| Compound | Case | Functional | Remark | Result |
|---|---|---|---|---|
| substitutional N at the O site in a-InGaZnO with In:Ga:Zn = 2:1:2 | parent site O, CN = 3: Ga (1.90 Å), In (2.04 Å), In (2.11 Å) | HISS | a learned potential made the glass; not checked against measurements, and a related check on crystals missed; a single hole may be bound too weakly; one site in one model | (1+/0) donor level below the conduction band 1.16 eV; (0/1-) acceptor level below the conduction band 1.61 eV; (1+/0) donor level above the valence band 1.98 eV; (0/1-) acceptor level above the valence band 1.53 eV |
| gas-phase reaction AlMe2Cl(PMe3) → AlMe2Cl + PMe3 | - | PBE0-D3(BJ) | - | Al-P bond distance to the departing ligand in the reactant complex 2.462 Å; total Wiberg-Mayer bond index to the leaving ligand 0.58; relaxed force constant of the bond that breaks 88 N/m; QTAIM charge of the leaving ligand in the reactant 0.05 e; De (frozen fragment geometries) 158 kJ/mol |
| a-Ta₃N₅ | one H2O molecule, lowest-energy site in one cell, centered 2.33 Å from the nearest atom of the pristine glass, shortest contact H–N 2.20 Å | PBE0-D3(BJ) on r2SCAN+rVV10 geometries | not checked against measurements; a learned potential made the glass; for the intact gas, which may also react with the glass | solution energy (relative to the free gas, negative if bound) -0.50 eV |
| monoclinic HfO₂(001) slab contacted on both sides by TiN(111) | O atom (bonded to 2 Hf at 1.99 to 2.00 Å and 1 Ti at 2.04 Å; 2.1 Å into the monoclinic HfO2(001) from the electrode's outer plane) in a stack | LAK ΔSCF on r2SCAN geometries | atoms' shifts narrowly missed their lab check; one small model of the interface; the oxide's binding energies are probably too high | Fermi-level-referenced O 1s binding energy (calibrated with one measured line) 530.92 eV |
| rock-salt TaC(001) / bcc W(110) junction | stacking from bottom to top, 5:7 coincidence cell, strain ≤ 0.3%, close-packed rows rotated by 9° from one crystal to the next | r2SCAN | this method missed its lab check; an idealized interface | W_adh for TaC (bottom)/W (top) 3.44 J m⁻² |
| clean Ru(0001) vs. a-Si₃N₄ bearing 4.3 NH₂/nm² and 4.3 NH/nm² | initial uptake of bis(2,4-dimethylpentadienyl)ruthenium after the inhibitor acetylacetone (enol) (100 Pa; a layer with a one-molecule gap in each cell wherever it stays), precursor pressure of 10 Pa | transition-state theory on r2SCAN+rVV10 (no better than guessing on published processes) | this method missed its lab check on sticking probabilities; first steps on ideal surfaces, not a film's selectivity; one patch of a glass that a learned potential made; the slab has a lower form; this approach missed its lab check on selectivity; uptake on Ru(0001) may be too high | log10 of the uptake selectivity for Ru(0001) over Si₃N₄ (ratio of rates) at 150 °C 13.1; log10 of the uptake selectivity for Ru(0001) over Si₃N₄ (ratio of rates) at 250 °C 9.1; log10 of the uptake selectivity for Ru(0001) over Si₃N₄ (ratio of rates) at 350 °C 6.6 |
| unsupported 7-cation-layer slab model of the (0001) surface of α-Al₂O₃ (corundum, R3̄c) | uncapped and unpassivated, modeled in a 2×2 cell, hkl referred to a 4.8 × 4.8 × 13.0 Å unit cell | one-shot HSE06 on r2SCAN+rVV10 orbitals and geometries | not checked against measurements; the k-mesh can miss a band edge | electron affinity E_vac − EC (bulk EC, avg. of both faces) -0.56 eV |
| SiHF₂(a) → SiHF(a) + F(a) on the Si-terminated (111) face of CoSi₂ | - | rev-vdW-DF2 | this method missed its lab check | intrinsic activation energy of the surface step, from the adsorbed reactant 0.47 eV |